{"compound": "ZrCrCN", "space_group": "P3m1", "method": "MACE-MPA-0 (machine-learned potential)", "formation energy per atom [eV/atom]": -0.4}
{"compound": "Ru4CuNi", "space_group": "P-3m1", "system": "1/1 SL", "method": "r2SCAN meta-GGA", "remark": "doubtful: it includes the strain energy of another functional's geometry", "formation energy per atom [eV/atom]": 0.2}
{"compound": "Ni3Sn2Bi2", "space_group": "Cm", "method": "r2SCAN meta-GGA", "remark": "doubtful: it includes the strain energy of another functional's geometry", "formation energy per atom [eV/atom]": 0.0}
{"compound": "HgZnSeTe", "space_group": "Pmm2", "method": "PBE+D3(BJ)", "remark": "doubtful: it includes the strain energy of another functional's geometry", "formation energy per atom [eV/atom]": -0.3}
{"compound": "TiHfS4", "space_group": "Cmmm", "method": "LAK", "remark": "doubtful: it includes the strain energy of another functional's geometry", "formation energy per atom [eV/atom]": -1.5}
{"compound": "WSiGe", "space_group": "P4/mmm", "system": "1/1 SL", "method": "SevenNet-0 (machine-learned potential)", "formation energy per atom [eV/atom]": -0.2}
{"compound": "CaSrSi", "space_group": "Pnma", "method": "PET-OMat-S+D3(BJ) (machine-learned potential)", "formation energy per atom [eV/atom]": -0.4}
{"compound": "ErThAu2", "space_group": "Pmma", "system": "1/1 SL", "method": "PET-OMat-S (machine-learned potential)", "formation energy per atom [eV/atom]": -0.8}
{"compound": "Cu2AlInO4", "space_group": "P3m1", "system": "1/1 SL", "method": "MACE-MPA-0 (machine-learned potential)", "formation energy per atom [eV/atom]": -1.4}
{"compound": "LiCuF2", "space_group": "P63/mmc", "method": "PET-MAD-S 1.6 (machine-learned potential)", "formation energy per atom [eV/atom]": -2.1}
{"compound": "NaSbSe2", "space_group": "Pmmn", "method": "revTPSS", "formation energy per atom [eV/atom]": -0.7}
{"compound": "EuCd2SbAs", "space_group": "P-3m1", "system": "2/2 SL", "method": "MACE-MPA-0 (machine-learned potential)", "formation energy per atom [eV/atom]": -0.6}